Calculated properties

mBJ run on orthorhombic ZnSiN2 (Pna21, #33), [001]–[100] shear strain: +4.5% finished: theoretical energy band gap = 4.4 eV
HSE06 run on Fe1 Pt5 Zn4 (P4/mmm, #123) finished: D(E) averaged from about 0.2 eV below to about 0.2 eV above EF = 0.228 states/eV per atom, spin polarisation of the electronic states near the Fermi level = -16.44 %, maximum local spin moment = 3.580 Bohr magnetons
LDA run on IrCu2Al4 (Cmmm) finished: D(E) averaged from about 0.2 eV below to about 0.2 eV above EF = 0.241 states/eV per atom
v2-sregTM run on Au2 Ca4 O1 (P21/m, #11) finished: D(E) averaged from about 0.4 eV below to about 0.4 eV above EF = 0.454 states/eV per atom
PBEsol run on Pt4BSi (C2/m) finished: theoretical energy band gap = 0.0 eV
r2SCAN run on Al1 V3 (Pm-3n, #223), +1.5% (001) biaxial strain finished: mean atomic volume = 14 A^3/atom
PET-OMat-S (machine-learned potential) run on Pd6 Se1 (R-3m, #166), +2% axial strain along [1-100] at fixed cross-section finished: E(ε) − E(0) = 3.619 meV/atom, uniaxial tensile stress (negative in compression) = 3.535 GPa
rev-vdW-DF2 run on HT-CuCN (R3m), on the lattice of AgCN finished: elastic tensor component C13 = -5.46 GPa, elastic tensor component C33 = 144.2 GPa, elastic tensor component C44 = 13.76 GPa, ν_VRH = 0.082
PET-OMAD-S (machine-learned potential) run on As3 Ga7 P3 Sb1 (Imm2, #44) finished: Hill shear modulus = 37.18 GPa, VRH Young's modulus = 94.11 GPa, ν_VRH = 0.266, calculated Vickers hardness (empirical relation) = 5.614 GPa, longitudinal wave speed cL in a polycrystal = 4.858 km s⁻¹, polycrystalline shear wave velocity = 2.744 km s⁻¹
rev-vdW-DF2 run on Hf1 Se6 V2 (C2/m, #12) finished: formation enthalpy = -0.9 eV atom⁻¹
BEEF-vdW run on Mg2Sc2S3Te2 (P-3m1) finished: mean atomic volume = 27 A^3/atom
r2SCAN run on Ta5Ga3 (I4/mcm) finished: mean atomic volume = 17 A^3/atom
PBEsol+SOC run on Tm2O2Se (P-3m1) finished: D(E) averaged from about 0.2 eV below to about 0.2 eV above EF = 2.872 states/eV per atom, maximum local spin moment = 1.535 Bohr magnetons, maximum absolute site-resolved orbital moment m_orb = 2.560 Bohr magnetons
vdW-DF2 run on Ag1 Au3 Cu1 Sn3 (P3m1, #156) (remark: doubtful: it includes the strain energy of another functional's geometry) finished: formation enthalpy = 0.2 eV atom⁻¹
HSE06 run on Al2 Nb1 Pt1 W4 (Pm, #6) finished: D(E) averaged from about 0.2 eV below to about 0.2 eV above EF = 0.418 states/eV per atom
PET-OMat-S (machine-learned potential) run on CrPd2 (P21/m), -1.2% biaxial strain in the (001) plane finished: mean atomic volume = 15 A^3/atom